Simulation summary

At the derived from r2SCAN and from the RPA on formation and cohesion (on r2SCAN's orbitals) level, alpha-TiAu shows a RPA correction to the DFT formation energy of 0.031 eV/atom.